Relaxed structures from a DFT study of a neutral Pb atom on Si's site in clean Si(001)-2×1, with its top two layers of Ge

They can include metastable forms and reference structures, such as a clean host or a free molecule. Learned potentials proposed many of the starting structures, and made any amorphous part.

A slab (Ge32H32PbSi191), relaxed in r2SCAN+rVV10 with the first 64 atoms held:
256
Lattice="15.3748 0 0 0 15.3748 0 0 0 32.5" pbc="T T F"
H 1.133 1.922 6
H 2.711 1.922 6
H 4.977 1.922 6
H 6.554 1.922 6
H 8.82 1.922 6
H 10.398 1.922 6
H 12.664 1.922 6
H 14.242 1.922 6
H 1.133 5.766 6
H 2.711 5.766 6
H 4.977 5.766 6
H 6.554 5.766 6
H 8.82 5.766 6
H 10.398 5.766 6
H 12.664 5.766 6
H 14.242 5.766 6
H 1.133 9.609 6
H 2.711 9.609 6
H 4.977 9.609 6
H 6.554 9.609 6
H 8.82 9.609 6
H 10.398 9.609 6
H 12.664 9.609 6
H 14.242 9.609 6
H 1.133 13.453 6
H 2.711 13.453 6
H 4.977 13.453 6
H 6.554 13.453 6
H 8.82 13.453 6
H 10.398 13.453 6
H 12.664 13.453 6
H 14.242 13.453 6
Si 0 1.922 6.968
Si 3.844 1.922 6.968
Si 7.687 1.922 6.968
Si 11.531 1.922 6.968
Si 0 5.766 6.968
Si 3.844 5.766 6.968
Si 7.687 5.766 6.968
Si 11.531 5.766 6.968
Si 0 9.609 6.968
Si 3.844 9.609 6.968
Si 7.687 9.609 6.968
Si 11.531 9.609 6.968
Si 0 13.453 6.968
Si 3.844 13.453 6.968
Si 7.687 13.453 6.968
Si 11.531 13.453 6.968
Si 0 0 8.327
Si 3.844 0 8.327
Si 7.687 0 8.327
Si 11.531 0 8.327
Si 0 3.844 8.327
Si 3.844 3.844 8.327
Si 7.687 3.844 8.327
Si 11.531 3.844 8.327
Si 0 7.687 8.327
Si 3.844 7.687 8.327
Si 7.687 7.687 8.327
Si 11.531 7.687 8.327
Si 0 11.531 8.327
Si 3.844 11.531 8.327
Si 7.687 11.531 8.327
Si 11.531 11.531 8.327
Si 1.922 0 9.683
Si 5.766 0 9.686
Si 9.609 0 9.683
Si 13.453 0.002 9.685
Si 1.922 3.844 9.682
Si 5.765 3.844 9.686
Si 9.609 3.844 9.682
Si 13.453 3.844 9.687
Si 1.922 7.687 9.682
Si 5.766 7.687 9.686
Si 9.609 7.687 9.682
Si 13.453 7.687 9.687
Si 1.922 11.531 9.683
Si 5.765 11.531 9.686
Si 9.609 11.531 9.683
Si 13.453 11.529 9.685
Si 1.922 1.922 11.039
Si 5.766 1.923 11.046
Si 9.609 1.922 11.039
Si 13.453 1.923 11.048
Si 1.922 5.766 11.04
Si 5.766 5.766 11.047
Si 9.609 5.766 11.04
Si 13.453 5.766 11.047
Si 1.922 9.609 11.039
Si 5.765 9.609 11.046
Si 9.609 9.609 11.039
Si 13.453 9.608 11.048
Si 1.921 13.453 11.04
Si 5.766 13.453 11.045
Si 9.61 13.453 11.04
Si 13.453 13.453 11.041
Si 0.005 1.923 12.402
Si 3.839 1.923 12.401
Si 7.692 1.922 12.401
Si 11.526 1.923 12.402
Si 0.004 5.765 12.402
Si 3.839 5.766 12.402
Si 7.692 5.765 12.402
Si 11.527 5.766 12.402
Si 0.005 9.608 12.402
Si 3.839 9.609 12.401
Si 7.692 9.608 12.401
Si 11.526 9.608 12.402
Si 0 13.452 12.398
Si 3.84 13.454 12.401
Si 7.691 13.452 12.401
Si 11.531 13.454 12.398
Si 3.835 0.001 13.76
Si 7.691 0 13.758
Si 11.525 -0.001 13.758
Si 0.01 3.844 13.763
Si 3.839 3.844 13.761
Si 7.697 3.843 13.762
Si 11.526 3.845 13.763
Si 0.005 7.686 13.763
Si 3.834 7.688 13.762
Si 7.692 7.687 13.761
Si 11.521 7.687 13.763
Si 0.006 11.532 13.758
Si 3.84 11.531 13.758
Si 7.696 11.53 13.76
Si 11.529 11.533 13.756
Si 0.002 15.373 13.756
Si 5.764 0.002 15.106
Si 13.451 0.005 15.106
Si 1.927 3.844 15.137
Si 5.768 3.843 15.106
Si 9.611 3.845 15.137
Si 13.455 3.845 15.107
Si 1.92 7.686 15.138
Si 5.763 7.689 15.106
Si 9.604 7.687 15.137
Si 13.45 7.686 15.107
Si 1.923 11.535 15.128
Si 5.767 11.529 15.106
Si 9.615 11.537 15.127
Si 13.455 11.526 15.106
Si 1.916 15.369 15.127
Si 9.608 15.371 15.128
Si 1.914 1.913 16.49
Si 5.766 1.923 16.462
Si 9.616 1.915 16.492
Si 13.453 1.927 16.466
Si 1.927 5.765 16.507
Si 5.766 5.766 16.457
Si 9.604 5.766 16.507
Si 13.453 5.766 16.461
Si 1.915 9.616 16.492
Si 5.765 9.608 16.462
Si 9.617 9.618 16.49
Si 13.453 9.604 16.465
Si 1.928 13.452 16.499
Si 5.766 13.453 16.456
Si 9.603 13.454 16.499
Si 13.453 13.453 16.45
Si 3.852 1.905 17.826
Si 7.678 1.917 17.83
Si 11.55 1.922 17.844
Si 15.356 1.93 17.844
Si 3.874 5.766 17.847
Si 7.657 5.766 17.847
Si 11.552 5.767 17.84
Si 15.354 5.764 17.841
Si 3.853 9.614 17.83
Si 7.679 9.626 17.826
Si 11.55 9.601 17.844
Si 15.356 9.609 17.844
Si 15.355 13.45 17.826
Si 3.872 13.453 17.843
Si 7.659 13.452 17.843
Si 11.551 13.456 17.826
Si 7.657 0.002 19.2
Si 3.847 3.822 19.179
Si 7.656 3.831 19.195
Si 11.544 3.849 19.201
Si 15.334 3.852 19.214
Si 3.875 7.7 19.195
Si 7.684 7.709 19.179
Si 11.572 7.678 19.214
Si 15.362 7.682 19.202
Si 3.874 11.53 19.2
Si 7.636 11.534 19.211
Si 11.553 11.537 19.181
Si 15.333 11.537 19.196
Si 3.895 15.372 19.211
Si 11.573 15.369 19.196
Si 15.353 15.369 19.181
Si 9.615 0.002 20.482
Si 1.916 3.853 20.511
Si 9.596 3.862 20.512
Si 1.935 7.669 20.512
Si 9.615 7.678 20.511
Si 1.916 11.529 20.482
Si 9.604 11.54 20.478
Si 1.927 15.366 20.478
Si 5.741 3.695 20.558
Si 13.429 3.845 20.627
Si 13.477 7.686 20.627
Si 5.791 7.836 20.558
Si 13.432 11.542 20.611
Si 13.473 15.363 20.611
Si 5.745 11.544 20.655
Si 5.787 15.362 20.655
Si 1.909 1.912 21.807
Si 9.605 1.924 21.814
Si 1.926 9.608 21.814
Si 9.622 9.619 21.807
Si 1.923 13.45 21.82
Si 9.608 13.456 21.82
Si 1.896 5.76 21.887
Si 9.635 5.771 21.886
Si 5.762 1.89 22.049
Si 13.445 1.906 21.978
Si 13.453 5.765 22.012
Si 5.769 9.642 22.049
Si 13.461 9.625 21.978
Si 5.766 13.453 22.028
Si 13.453 13.453 22.005
Pb 5.765 5.766 22.151
Ge 11.482 1.799 23.325
Ge 0.029 2.012 23.33
Ge 11.502 9.518 23.331
Ge 0.049 9.731 23.324
Ge 3.747 1.831 23.365
Ge 7.762 2.047 23.379
Ge 0.007 5.597 23.387
Ge 11.524 5.933 23.387
Ge 3.769 9.484 23.379
Ge 7.784 9.7 23.365
Ge 0.048 13.294 23.355
Ge 7.742 13.291 23.369
Ge 3.789 13.616 23.369
Ge 11.482 13.611 23.355
Ge 7.942 5.592 23.626
Ge 3.589 5.94 23.626
Ge 10.645 3.851 24.243
Ge 0.886 7.679 24.244
Ge 2.858 11.558 24.187
Ge 10.568 11.556 24.197
Ge 0.963 15.348 24.196
Ge 8.671 15.349 24.189
Ge 2.722 3.819 24.308
Ge 8.809 7.713 24.307
Ge 11.036 0.027 25.037
Ge 0.494 11.503 25.037
Ge 3.324 0.028 25.054
Ge 0.345 3.77 25.064
Ge 11.186 7.759 25.064
Ge 8.207 11.504 25.054
Ge 8.335 3.717 25.189
Ge 3.197 7.815 25.189

A slab (Ge32H32PbSi191), relaxed in r2SCAN+rVV10 with the first 64 atoms held:
256
Lattice="15.3748 0 0 0 15.3748 0 0 0 32.5" pbc="T T F"
H 1.133 1.922 6
H 2.711 1.922 6
H 4.977 1.922 6
H 6.554 1.922 6
H 8.82 1.922 6
H 10.398 1.922 6
H 12.664 1.922 6
H 14.242 1.922 6
H 1.133 5.766 6
H 2.711 5.766 6
H 4.977 5.766 6
H 6.554 5.766 6
H 8.82 5.766 6
H 10.398 5.766 6
H 12.664 5.766 6
H 14.242 5.766 6
H 1.133 9.609 6
H 2.711 9.609 6
H 4.977 9.609 6
H 6.554 9.609 6
H 8.82 9.609 6
H 10.398 9.609 6
H 12.664 9.609 6
H 14.242 9.609 6
H 1.133 13.453 6
H 2.711 13.453 6
H 4.977 13.453 6
H 6.554 13.453 6
H 8.82 13.453 6
H 10.398 13.453 6
H 12.664 13.453 6
H 14.242 13.453 6
Si 0 1.922 6.968
Si 3.844 1.922 6.968
Si 7.687 1.922 6.968
Si 11.531 1.922 6.968
Si 0 5.766 6.968
Si 3.844 5.766 6.968
Si 7.687 5.766 6.968
Si 11.531 5.766 6.968
Si 0 9.609 6.968
Si 3.844 9.609 6.968
Si 7.687 9.609 6.968
Si 11.531 9.609 6.968
Si 0 13.453 6.968
Si 3.844 13.453 6.968
Si 7.687 13.453 6.968
Si 11.531 13.453 6.968
Si 0 0 8.327
Si 3.844 0 8.327
Si 7.687 0 8.327
Si 11.531 0 8.327
Si 0 3.844 8.327
Si 3.844 3.844 8.327
Si 7.687 3.844 8.327
Si 11.531 3.844 8.327
Si 0 7.687 8.327
Si 3.844 7.687 8.327
Si 7.687 7.687 8.327
Si 11.531 7.687 8.327
Si 0 11.531 8.327
Si 3.844 11.531 8.327
Si 7.687 11.531 8.327
Si 11.531 11.531 8.327
Si 1.922 0 9.683
Si 5.765 0 9.686
Si 9.609 0 9.683
Si 13.453 0.002 9.685
Si 1.922 3.844 9.682
Si 5.766 3.844 9.686
Si 9.609 3.844 9.682
Si 13.453 3.844 9.687
Si 1.922 7.687 9.682
Si 5.765 7.687 9.686
Si 9.609 7.687 9.682
Si 13.453 7.687 9.687
Si 1.922 11.531 9.683
Si 5.766 11.531 9.686
Si 9.609 11.531 9.683
Si 13.453 11.529 9.685
Si 1.922 1.922 11.039
Si 5.766 1.923 11.046
Si 9.609 1.922 11.039
Si 13.453 1.923 11.048
Si 1.922 5.766 11.04
Si 5.766 5.766 11.047
Si 9.609 5.766 11.04
Si 13.453 5.766 11.047
Si 1.922 9.609 11.039
Si 5.766 9.609 11.046
Si 9.609 9.609 11.039
Si 13.453 9.608 11.048
Si 1.922 13.453 11.04
Si 5.766 13.453 11.045
Si 9.61 13.453 11.04
Si 13.453 13.453 11.04
Si 0.005 1.923 12.403
Si 3.839 1.923 12.401
Si 7.692 1.922 12.401
Si 11.526 1.923 12.402
Si 0.004 5.766 12.402
Si 3.839 5.766 12.402
Si 7.692 5.765 12.402
Si 11.527 5.766 12.402
Si 0.005 9.608 12.402
Si 3.839 9.609 12.401
Si 7.692 9.608 12.401
Si 11.526 9.608 12.403
Si 0 13.453 12.398
Si 3.84 13.453 12.401
Si 7.691 13.453 12.401
Si 11.531 13.453 12.398
Si 3.84 0.001 13.758
Si 7.696 0 13.76
Si 11.53 -0.001 13.756
Si 0.005 3.845 13.763
Si 3.834 3.844 13.762
Si 7.692 3.843 13.761
Si 11.521 3.845 13.763
Si 0.01 7.686 13.763
Si 3.839 7.688 13.761
Si 7.697 7.687 13.762
Si 11.526 7.686 13.763
Si 0.002 11.532 13.756
Si 3.835 11.531 13.76
Si 7.691 11.53 13.758
Si 11.525 11.533 13.758
Si 0.007 15.373 13.758
Si 5.768 0.002 15.106
Si 13.455 0.005 15.106
Si 1.92 3.845 15.137
Si 5.763 3.843 15.106
Si 9.604 3.844 15.137
Si 13.45 3.845 15.107
Si 1.927 7.687 15.137
Si 5.768 7.688 15.106
Si 9.611 7.686 15.137
Si 13.455 7.686 15.107
Si 1.916 11.537 15.127
Si 5.764 11.53 15.106
Si 9.608 11.535 15.128
Si 13.451 11.526 15.106
Si 1.923 15.371 15.128
Si 9.616 15.369 15.127
Si 1.915 1.915 16.492
Si 5.766 1.923 16.461
Si 9.617 1.913 16.49
Si 13.453 1.927 16.465
Si 1.927 5.766 16.507
Si 5.765 5.766 16.458
Si 9.604 5.765 16.507
Si 13.453 5.766 16.461
Si 1.914 9.618 16.49
Si 5.766 9.608 16.461
Si 9.616 9.616 16.492
Si 13.453 9.604 16.465
Si 1.928 13.454 16.498
Si 5.766 13.453 16.457
Si 9.603 13.452 16.498
Si 13.453 13.453 16.451
Si 3.853 1.916 17.829
Si 7.679 1.905 17.826
Si 11.551 1.929 17.844
Si 15.356 1.923 17.844
Si 3.874 5.765 17.847
Si 7.657 5.766 17.847
Si 11.551 5.763 17.84
Si 15.355 5.768 17.84
Si 3.852 9.626 17.826
Si 7.678 9.615 17.829
Si 11.55 9.608 17.844
Si 15.355 9.602 17.844
Si 11.551 13.449 17.826
Si 3.872 13.452 17.844
Si 7.659 13.454 17.844
Si 15.355 13.457 17.826
Si 3.874 0.001 19.2
Si 3.875 3.83 19.195
Si 7.684 3.823 19.179
Si 15.362 3.85 19.202
Si 11.571 3.852 19.214
Si 3.847 7.709 19.179
Si 7.656 7.701 19.195
Si 11.544 7.681 19.201
Si 15.334 7.679 19.214
Si 3.896 11.534 19.212
Si 7.658 11.53 19.2
Si 11.573 11.536 19.196
Si 15.353 11.537 19.181
Si 7.636 15.372 19.212
Si 11.553 15.369 19.181
Si 15.333 15.37 19.196
Si 1.916 0.003 20.482
Si 1.936 3.863 20.512
Si 9.615 3.853 20.511
Si 1.916 7.679 20.511
Si 9.596 7.669 20.512
Si 1.927 11.54 20.478
Si 9.615 11.529 20.482
Si 9.604 15.366 20.478
Si 5.791 3.695 20.558
Si 13.477 3.845 20.627
Si 13.429 7.685 20.627
Si 5.74 7.836 20.558
Si 13.474 11.543 20.611
Si 13.432 15.363 20.611
Si 5.787 11.545 20.655
Si 5.744 15.361 20.655
Si 1.925 1.924 21.815
Si 9.622 1.912 21.808
Si 1.909 9.62 21.808
Si 9.605 9.607 21.815
Si 9.609 13.449 21.82
Si 1.923 13.457 21.82
Si 1.897 5.772 21.886
Si 9.634 5.76 21.886
Si 5.769 1.889 22.05
Si 13.461 1.906 21.978
Si 13.453 5.765 22.011
Si 5.762 9.642 22.05
Si 13.445 9.625 21.978
Si 5.766 13.453 22.028
Si 13.453 13.453 22.005
Pb 5.766 5.765 22.15
Ge 0.048 1.796 23.325
Ge 11.502 2.014 23.33
Ge 0.028 9.515 23.331
Ge 11.483 9.733 23.324
Ge 7.784 1.829 23.365
Ge 3.769 2.048 23.378
Ge 11.524 5.599 23.386
Ge 0.008 5.93 23.386
Ge 7.762 9.482 23.379
Ge 3.747 9.7 23.365
Ge 3.789 13.291 23.369
Ge 11.482 13.296 23.356
Ge 0.049 13.609 23.355
Ge 7.743 13.614 23.369
Ge 3.59 5.592 23.627
Ge 7.942 5.938 23.626
Ge 0.886 3.849 24.243
Ge 10.645 7.681 24.243
Ge 0.962 11.554 24.197
Ge 8.672 11.556 24.188
Ge 2.859 15.349 24.188
Ge 10.569 15.351 24.198
Ge 8.809 3.817 24.308
Ge 2.722 7.713 24.307
Ge 0.494 0.025 25.038
Ge 11.037 11.505 25.038
Ge 8.208 0.026 25.054
Ge 11.187 3.773 25.064
Ge 0.345 7.757 25.064
Ge 3.324 11.504 25.054
Ge 3.197 3.716 25.189
Ge 8.334 7.813 25.189

A slab (Ge32H32PbSi191), relaxed in r2SCAN+rVV10 with the first 64 atoms held:
256
Lattice="15.3748 0 0 0 15.3748 0 0 0 32.5" pbc="T T F"
H 1.133 1.922 6
H 2.711 1.922 6
H 4.977 1.922 6
H 6.554 1.922 6
H 8.82 1.922 6
H 10.398 1.922 6
H 12.664 1.922 6
H 14.242 1.922 6
H 1.133 5.766 6
H 2.711 5.766 6
H 4.977 5.766 6
H 6.554 5.766 6
H 8.82 5.766 6
H 10.398 5.766 6
H 12.664 5.766 6
H 14.242 5.766 6
H 1.133 9.609 6
H 2.711 9.609 6
H 4.977 9.609 6
H 6.554 9.609 6
H 8.82 9.609 6
H 10.398 9.609 6
H 12.664 9.609 6
H 14.242 9.609 6
H 1.133 13.453 6
H 2.711 13.453 6
H 4.977 13.453 6
H 6.554 13.453 6
H 8.82 13.453 6
H 10.398 13.453 6
H 12.664 13.453 6
H 14.242 13.453 6
Si 0 1.922 6.968
Si 3.844 1.922 6.968
Si 7.687 1.922 6.968
Si 11.531 1.922 6.968
Si 0 5.766 6.968
Si 3.844 5.766 6.968
Si 7.687 5.766 6.968
Si 11.531 5.766 6.968
Si 0 9.609 6.968
Si 3.844 9.609 6.968
Si 7.687 9.609 6.968
Si 11.531 9.609 6.968
Si 0 13.453 6.968
Si 3.844 13.453 6.968
Si 7.687 13.453 6.968
Si 11.531 13.453 6.968
Si 0 0 8.327
Si 3.844 0 8.327
Si 7.687 0 8.327
Si 11.531 0 8.327
Si 0 3.844 8.327
Si 3.844 3.844 8.327
Si 7.687 3.844 8.327
Si 11.531 3.844 8.327
Si 0 7.687 8.327
Si 3.844 7.687 8.327
Si 7.687 7.687 8.327
Si 11.531 7.687 8.327
Si 0 11.531 8.327
Si 3.844 11.531 8.327
Si 7.687 11.531 8.327
Si 11.531 11.531 8.327
Si 1.922 0.001 9.681
Si 5.765 0 9.687
Si 9.609 0 9.682
Si 13.453 0 9.687
Si 1.922 3.845 9.681
Si 5.765 3.844 9.687
Si 9.609 3.844 9.682
Si 13.453 3.844 9.687
Si 1.922 7.686 9.681
Si 5.766 7.687 9.687
Si 9.609 7.687 9.682
Si 13.453 7.687 9.687
Si 1.922 11.53 9.681
Si 5.765 11.531 9.687
Si 9.609 11.531 9.682
Si 13.453 11.531 9.687
Si 1.922 1.924 11.037
Si 5.765 1.922 11.047
Si 9.609 1.922 11.038
Si 13.453 1.922 11.047
Si 1.922 5.766 11.038
Si 5.765 5.766 11.048
Si 9.609 5.766 11.039
Si 13.454 5.765 11.048
Si 1.922 9.607 11.037
Si 5.765 9.609 11.047
Si 9.609 9.609 11.038
Si 13.454 9.609 11.047
Si 1.922 13.453 11.033
Si 5.764 13.453 11.049
Si 9.609 13.453 11.037
Si 13.454 13.453 11.049
Si 0.007 1.924 12.4
Si 3.837 1.923 12.401
Si 7.692 1.922 12.401
Si 11.526 1.923 12.401
Si 0.007 5.765 12.403
Si 3.837 5.766 12.403
Si 7.693 5.765 12.402
Si 11.526 5.766 12.402
Si 0.007 9.608 12.401
Si 3.837 9.607 12.4
Si 7.692 9.608 12.401
Si 11.526 9.609 12.401
Si 0.01 13.454 12.4
Si 3.834 13.452 12.4
Si 7.693 13.452 12.401
Si 11.525 13.454 12.401
Si 0.01 0.002 13.757
Si 3.825 0 13.757
Si 7.692 -0.001 13.759
Si 11.52 0.001 13.76
Si 0.012 3.844 13.763
Si 3.836 3.845 13.762
Si 7.697 3.843 13.762
Si 11.526 3.844 13.761
Si 0.008 7.686 13.762
Si 3.832 7.688 13.763
Si 7.693 7.687 13.761
Si 11.521 7.688 13.762
Si 0.018 11.531 13.757
Si 3.834 11.529 13.757
Si 7.699 11.53 13.76
Si 11.527 11.532 13.759
Si 1.917 0.004 15.143
Si 9.605 0.001 15.136
Si 13.454 0.003 15.095
Si 1.925 3.844 15.142
Si 5.767 3.842 15.103
Si 9.612 3.842 15.137
Si 13.456 3.845 15.104
Si 1.919 7.687 15.143
Si 5.763 7.686 15.104
Si 9.606 7.689 15.137
Si 13.452 7.689 15.103
Si 1.927 11.527 15.143
Si 5.764 11.528 15.095
Si 9.614 11.53 15.136
Si 13.463 11.538 15.092
Si 5.755 15.368 15.092
Si 5.752 1.912 16.442
Si 13.466 9.619 16.442
Si 5.757 13.448 16.445
Si 13.461 13.458 16.445
Si 1.917 1.927 16.516
Si 9.605 1.922 16.506
Si 13.453 1.92 16.452
Si 1.922 5.766 16.51
Si 5.764 5.764 16.457
Si 9.609 5.766 16.502
Si 13.454 5.767 16.457
Si 1.926 9.604 16.516
Si 5.765 9.611 16.452
Si 9.613 9.609 16.506
Si 1.922 13.453 16.504
Si 9.609 13.453 16.5
Si 3.87 1.915 17.846
Si 7.643 1.907 17.823
Si 11.559 1.917 17.836
Si 15.339 1.935 17.849
Si 3.871 5.761 17.845
Si 7.664 5.762 17.838
Si 11.554 5.769 17.838
Si 15.348 5.77 17.845
Si 3.879 9.596 17.849
Si 7.66 9.614 17.836
Si 11.575 9.624 17.823
Si 15.348 9.616 17.846
Si 7.653 13.442 17.823
Si 3.868 13.45 17.839
Si 11.566 13.464 17.823
Si 15.351 13.456 17.839
Si 15.346 0.005 19.195
Si 3.869 3.84 19.204
Si 7.595 3.828 19.181
Si 11.558 3.844 19.191
Si 15.305 3.858 19.217
Si 3.913 7.673 19.217
Si 7.659 7.687 19.191
Si 11.623 7.703 19.181
Si 15.349 7.691 19.204
Si 3.872 11.526 19.195
Si 7.641 11.535 19.202
Si 11.571 11.548 19.18
Si 15.325 11.539 19.207
Si 3.893 15.367 19.207
Si 7.648 15.358 19.18
Si 11.577 15.371 19.202
Si 9.565 3.688 20.397
Si 9.653 7.842 20.396
Si 1.929 0.002 20.482
Si 1.903 3.839 20.477
Si 1.94 7.693 20.477
Si 1.914 11.53 20.482
Si 9.617 11.573 20.461
Si 9.601 15.332 20.462
Si 13.471 0.008 20.634
Si 5.747 11.523 20.634
Si 13.431 11.544 20.637
Si 5.787 15.362 20.637
Si 5.74 3.836 20.661
Si 13.412 3.861 20.666
Si 5.806 7.669 20.666
Si 13.478 7.695 20.661
Si 9.601 1.849 21.785
Si 1.916 1.922 21.82
Si 1.921 5.766 21.793
Si 1.927 9.61 21.82
Si 9.616 9.681 21.785
Si 1.921 13.454 21.812
Si 9.609 13.452 21.83
Si 5.769 1.904 22.022
Si 13.445 1.927 22.017
Pb 9.609 5.765 21.985
Si 5.773 9.604 22.017
Si 13.449 9.627 22.022
Si 5.768 13.439 22.02
Si 13.45 13.467 22.02
Si 5.758 5.748 22.073
Si 13.46 5.783 22.072
Ge 11.439 1.864 23.303
Ge 7.761 2.01 23.34
Ge 0.089 5.632 23.346
Ge 3.753 5.898 23.346
Ge 11.457 9.521 23.34
Ge 7.778 9.668 23.303
Ge 3.787 1.783 23.362
Ge 0.046 2.06 23.362
Ge 3.797 9.47 23.362
Ge 0.056 9.748 23.361
Ge 0.056 13.322 23.354
Ge 7.738 13.258 23.375
Ge 3.786 13.584 23.354
Ge 11.48 13.649 23.375
Ge 7.474 5.566 23.752
Ge 11.744 5.967 23.752
Ge 0.97 0.004 24.196
Ge 2.858 3.836 24.198
Ge 0.984 7.694 24.198
Ge 2.873 11.526 24.195
Ge 10.55 11.584 24.185
Ge 8.666 15.323 24.188
Ge 10.633 3.932 24.272
Ge 8.586 7.6 24.272
Ge 11.025 0.085 25.037
Ge 0.498 3.848 25.048
Ge 3.344 7.682 25.048
Ge 8.192 11.447 25.037
Ge 0.509 11.536 25.046
Ge 3.334 15.369 25.046
Ge 8.25 3.669 25.163
Ge 10.969 7.863 25.164
